DFT results

* InGa3Al2P6 [P3m1]: PBEsol lowest optical phonon at the zone centre (negative if imaginary) 42.97 cm⁻¹
* tetragonal CrP (chromium phosphide) [I41md, No. 109]: HSE06 lowest optical phonon at the zone centre (negative if imaginary) 166.4 cm⁻¹
* tetragonal Hf2MoIn intermetallic [P4/mmm, No. 123]: HSE06 lowest optical phonon at the zone centre (negative if imaginary) 87.35 cm⁻¹
* monoclinic CdZn2SeTe2 [P2, No. 3], +1.2% [010] uniaxial strain: Stillinger-Weber (force field) (remark: doubtful: it relaxed to a cell whose proportions differ from the given one's by over 8%) lowest optical phonon at the zone centre (negative if imaginary) -26.73 cm⁻¹
* LiIn2SbTe2 [I-4m2]: rev-vdW-DF2 lowest optical phonon at the zone centre (negative if imaginary) 42.36 cm⁻¹
* B2 CoFe [Pm-3m], +1.2% biaxial strain in the (110) plane: PBEsol lowest optical phonon at the zone centre (negative if imaginary) 238.3 cm⁻¹
* orthorhombic HfSc3Co2 intermetallic [Fmm2, No. 42]: HSEsol lowest optical phonon at the zone centre (negative if imaginary) 109.4 cm⁻¹
* Na3MnH6 [R-3], -1.2% biaxial strain in the (11-20) plane: HSE06 lowest optical phonon at the zone centre (negative if imaginary) 102.0 cm⁻¹
* monoclinic KTlS (potassium thallium sulfide) [P21/m, No. 11]: HSE06 lowest optical phonon at the zone centre (negative if imaginary) 44.11 cm⁻¹
* rhombohedral Ta2BeNb3 intermetallic [R-3m, No. 166]: PET-OMat-S (machine-learned potential) lowest optical phonon at the zone centre (negative if imaginary) 90.05 cm⁻¹
* trigonal LiCu3SSe [P3m1, No. 156]: r²SCAN (remark: doubtful: two programs disagree under PBEsol) lowest optical phonon at the zone centre (negative if imaginary) -100.2 cm⁻¹
* trigonal Al3PBi2 [P3m1, No. 156]: SevenNet-l3i5 (machine-learned potential) lowest optical phonon at the zone centre (negative if imaginary) 22.52 cm⁻¹
* SrCdO2 [P3121], on the lattice of SrZnO2: r²SCAN+D4 lowest optical phonon at the zone centre (negative if imaginary) -81.61 cm⁻¹, mean electronic relative permittivity 4.185, long-wavelength refractive index (mean over directions) 2.046, birefringence (extraordinary less ordinary index) -0.008
* cubic Ir2CuPt intermetallic [Fm-3m, No. 225]: PET-OMat-S (machine-learned potential) lowest optical phonon at the zone centre (negative if imaginary) 85.08 cm⁻¹
* triclinic Zr3CuAu2Ga3Sn3 [P-1, No. 2], -1% (010) biaxial strain: PBEsol lowest optical phonon at the zone centre (negative if imaginary) 37.24 cm⁻¹
* monoclinic Cu2ZnSiSSe3 [Cm, No. 8], (001) biaxial strain, ε∥ = +1.6%, ε⊥ = 0: HSE06 lowest optical phonon at the zone centre (negative if imaginary) 69.66 cm⁻¹
* monoclinic PtTe5 (platinum telluride) [P2/m, No. 10], shear strain of +2.25% between the [010] and [100] directions: HSE06 lowest optical phonon at the zone centre (negative if imaginary) 23.68 cm⁻¹
* tetragonal In2Al3P5 (indium aluminum phosphide) [I-4m2, No. 119], at 3 GPa: r²SCAN lowest optical phonon at the zone centre (negative if imaginary) 58.80 cm⁻¹
* trigonal LaYO3 (lanthanum yttrium oxide) [P-3m1, No. 164], at 2.5 GPa: r²SCAN lowest optical phonon at the zone centre (negative if imaginary) 76.77 cm⁻¹, mean lattice thermal conductivity at 300 K 4.092 W/(m K), lattice thermal conductivity across the c axis at 300 K 4.113 W/(m K), lattice thermal conductivity along the c axis at 300 K 4.051 W/(m K), mean lattice thermal conductivity at 300 K with a single isotope of each element 4.094 W/(m K)
* monoclinic TiNbMoN3 (titanium niobium molybdenum nitride) [Cm, No. 8]: PBEsol lowest optical phonon at the zone centre (negative if imaginary) 247.2 cm⁻¹
* tetragonal Sr2SH2 [I4/mmm, No. 139]: HSE06 lowest optical phonon at the zone centre (negative if imaginary) 94.06 cm⁻¹
* Ta5Cu [Cmmm]: MACE-MPA-0 (machine-learned potential) lowest optical phonon at the zone centre (negative if imaginary) 68.05 cm⁻¹
* orthorhombic HfTiW6 intermetallic [Cmmm, No. 65]: MACE-MPA-0 (machine-learned potential) lowest optical phonon at the zone centre (negative if imaginary) 123.7 cm⁻¹
* rhombohedral NiCd2Zn3O6 (nickel cadmium zinc oxide) [R3, No. 146]: PBEsol lowest optical phonon at the zone centre (negative if imaginary) 63.29 cm⁻¹
* triclinic PtGe3S4Se2Te2 [P1, No. 1]: rVV10 lowest optical phonon at the zone centre (negative if imaginary) 57.07 cm⁻¹
* monoclinic InGaBAlP4 [Pm, No. 6], -3.6% [001] uniaxial strain: GFN1-xTB (tight binding) lowest optical phonon at the zone centre (negative if imaginary) 32.68 cm⁻¹
* BaZrSi2O7 [C2]: PBEsol lowest optical phonon at the zone centre (negative if imaginary) 39.46 cm⁻¹, mean electronic relative permittivity 3.564, long-wavelength refractive index (mean over directions) 1.888
* tetragonal Pb2GaNbO6 (lead gallium niobium oxide) [P4/mmm, No. 123]: PBEsol lowest optical phonon at the zone centre (negative if imaginary) -120.7 cm⁻¹
* orthorhombic ZrGeO4 [Cmmm, No. 65], at 2 GPa: PBEsol lowest optical phonon at the zone centre (negative if imaginary) 114.9 cm⁻¹
* trigonal CoNiCuSn2 intermetallic [P3m1, No. 156], keeping the CoNiCuAl2 lattice: r²SCAN lowest optical phonon at the zone centre (negative if imaginary) 137.0 cm⁻¹
* monoclinic BiNbO4 (bismuth niobium oxide) [C2/c, No. 15], (001) biaxial strain, ε∥ = +2%, ε⊥ = 0: r²SCAN lowest optical phonon at the zone centre (negative if imaginary) 39.80 cm⁻¹
* tetragonal LiSrP (lithium strontium phosphide) [P4/nmm, No. 129]: PBEsol lowest optical phonon at the zone centre (negative if imaginary) 101.8 cm⁻¹